formula  space group  system  functional  surface energy γ [J m-2]
Co1 Si1 Ta1 (0 0 1)  Pnma, No. 62  terminated by Co over Si  r2SCAN meta-GGA  3.1